| crystal | symmetry | method | ρ [g/cm3] | energy above the convex hull of competing phases [meV per atom] | energy of cohesion [eV atom⁻¹] |
|---|---|---|---|---|---|
| Nb2ZrO5 | P-1 | r2SCAN+rVV10 | 5.87 | 44 | 7.24 |